Simulation summary

formula & case & theory & remark & migration energy of the Ge–vacancy pair on Ir sites along [-101] [eV] & migration energy of the Ge–vacancy pair on Ir sites along [1-21] [eV] \\
\hline
diffusive transport of germanium along the Ir(111)/TiN(111) coincidence interface (TiN terminated by Ti) & surface cell ratio 16:13, misorientation 13.9°, ε1 = 0.8% and ε2 = 0.8% in TiN & DFT (PBEsol) & the same calculation in r2SCAN missed its lab check; an idealized interface; metastable, as the host can rebuild around the defect & 2.57 & 2.57 \\